Simulation summary

We ran r2SCAN on HSE06 geometries on La on Hf's site next to Nb on Hf's site in monoclinic HfO2 (space group P21/c) (charge +2, spin 1, about C1 symmetry) and found that its total spin-up minus spin-down population of the Hf atoms is -0.07 electrons, its total spin-up minus spin-down population of the La atoms is 0.03 electrons, its total spin-up minus spin-down population of the Nb atoms is 0.00 electrons and its total spin-up minus spin-down population of the O atoms is 2.04 electrons.